* thermal ALD of CuAl on Al/Cu-terminated η2-CuAl(001) (axes b < c < a) from [CuCl]3, then Al(CH3)3, doses: 10 Pa for 2 s then 100 Pa for 10 s, with 5 s purges: a mean-field microkinetic model on optB88-vdW//rev-vdW-DF2 (worse than guessing on published processes) (remark: this model missed its lab check; growth may be false or begin too cold, as the functionals may put it too far downhill; growth from the precursor alone may be false; saturation is unsure, as dense layers rebuild the surface; self-limited growth, off the film's composition, with solid C favoured; not yet steady) net GPC (Al, 200 °C) 0.00 atoms/nm², net GPC (Cu, 200 °C) 8.3 atoms/nm²
* thermal ALD of CuAl2 on Al/Cu-terminated θ-CuAl2(101) from [Cu(Me-amd)]2, then AlCl3, then H2, doses: 10 Pa for 2 s then 100 Pa for 10 s then 100 Pa for 10 s, with 5 s purges, Me-amd: N,N'-dimethylacetamidinate: a mean-field microkinetic model on rev-vdW-DF2 (worse than guessing on published processes) (remark: this model missed its lab check; growth from the precursor alone may be false; the precursor already loosens a ligand as it lands; the model has no sink for the precursor's carbon, so any that stays limits growth; saturation is unsure, as dense layers rebuild the surface; no growth of CuAl2, with solid C favoured; that may be false, as this functional puts deposition too far uphill) net GPC (Al, 100 °C) 0.00 atoms/nm², net GPC (Cu, 100 °C) 0.12 atoms/nm²
* thermal ALD of ZrAl3 on Al-terminated D023-ZrAl3(110) from Zr(N(CH3)2)3Cp, then Al(N(CH3)2)3, then H2, doses: 10 Pa for 2 s then 100 Pa for 10 s then 100 Pa for 10 s, with 5 s purges: a mean-field microkinetic model on optB88-vdW//rev-vdW-DF2 (worse than guessing on published processes) (remark: this model missed its lab check; the model has no sink for the precursor's carbon, so any that stays limits growth; saturation is unsure, as dense layers rebuild the surface; the cycles deposit an excess of the co-reactant's metal, with solid AlN favoured; the co-reactant alone keeps depositing its own metal) net GPC (Al, 400 °C) 30 atoms/nm², net GPC (Zr, 400 °C) 0.086 atoms/nm²
* thermal-mode ALD of Al3Ta, step 1 Ta(CH3)3Cl2, step 2 Al(CH3)3, on the Al-terminated Al3Ta(110) growth surface, doses: 10 Pa for 2 s then 100 Pa for 10 s, with 5 s purges: a mean-field microkinetic model on optB88-vdW//rev-vdW-DF2 (worse than guessing on published processes) (remark: this model missed its lab check; growth from the precursor alone may be false; the model has no sink for the precursor's carbon, so any that stays limits growth; saturation is unsure, as dense layers rebuild the surface; no growth of Al3Ta; that may be false, as this functional puts deposition too far uphill) net GPC (Al, 100 °C) -0.0077 atoms/nm², net GPC (Ta, 100 °C) 0.0062 atoms/nm²
* thermal-mode ALD of NiAl, step 1 Ni(CO)4, step 2 Al(C2H5)3, on the Al-terminated NiAl(100) growth surface, doses: 10 Pa for 2 s then 100 Pa for 10 s, with 5 s purges: a mean-field microkinetic model on RPBE//rev-vdW-DF2 (worse than guessing on published processes) (remark: this model missed its lab check; growth from the precursor alone may be false; the model has no sink for the precursor's carbon, so any that stays limits growth; saturation is unsure, as dense layers rebuild the surface; unlimited, CVD-like growth from an endless supply of gas, off the film's composition, with solid C favoured; the co-reactant alone keeps depositing its own metal; not yet steady) net GPC (Al, 400 °C) 17 atoms/nm², net GPC (Ni, 400 °C) 0.40 atoms/nm²
* thermal ALD of Al3Ti on Al-terminated Al3Ti(110) from Ti(N(CH3)2)4, then Al(N(CH3)2)3, then H2, doses: 10 Pa for 2 s then 100 Pa for 10 s then 100 Pa for 10 s, with 5 s purges: a mean-field microkinetic model on rev-vdW-DF2 (worse than guessing on published processes) (remark: this model missed its lab check; the model has no sink for the precursor's carbon, so any that stays limits growth; saturation is unsure, as dense layers rebuild the surface; no growth of Al3Ti, with solid C favoured; that may be false, as this functional puts deposition too far uphill) net GPC (Al, 200 °C) 0.020 atoms/nm², net GPC (Ti, 200 °C) 0.0061 atoms/nm², net GPC (Al, 300 °C) 0.16 atoms/nm², net GPC (Ti, 300 °C) 0.00 atoms/nm²
* thermal ALD of RuAl on Al/Ru-terminated RuAl(110) from RuCp2, then AlH3(N(CH3)3), doses: 10 Pa for 2 s then 100 Pa for 10 s, with 5 s purges: a mean-field microkinetic model on r²SCAN+rVV10//rev-vdW-DF2 (worse than guessing on published processes) (remark: this model missed its lab check; the model has no sink for the precursor's carbon, so any that stays limits growth; the slab's lower magnetic state isn't used; the cycles deposit an excess of the co-reactant's metal, with solid AlN favoured; the co-reactant alone keeps depositing its own metal) net GPC (Al, 100 °C) 2.1e+06 atoms/nm², net GPC (Ru, 100 °C) 0.00 atoms/nm²
* thermal atomic layer deposition of Ni2Al3 on Al-terminated Ni2Al3(10-11) using Ni(PF3)4 followed by Al(CH3CH(CH2)CH3)3, doses: 10 Pa for 2 s then 100 Pa for 10 s, with 5 s purges: a mean-field microkinetic model on optB88-vdW//rev-vdW-DF2 (worse than guessing on published processes) (remark: this model missed its lab check; the cycles deposit an excess of the co-reactant's metal, with solid C favoured; the co-reactant alone keeps depositing its own metal) net GPC (Al, 400 °C) 180000 atoms/nm², net GPC (Ni, 400 °C) 0.00 atoms/nm²
* thermal ALD of TiAl on Al-terminated γ-TiAl(110) from Ti(N(CH3)2)3Cp, then Al(CH3)2Cl, then H2, doses: 10 Pa for 2 s then 100 Pa for 10 s then 100 Pa for 10 s, with 5 s purges: a mean-field microkinetic model on rev-vdW-DF2 (worse than guessing on published processes) (remark: this model missed its lab check; the model has no sink for the precursor's carbon, so any that stays limits growth; no growth of TiAl, with solid TiC favoured; that may be false, as this functional puts deposition too far uphill) net GPC (Al, 200 °C) 0.0050 atoms/nm²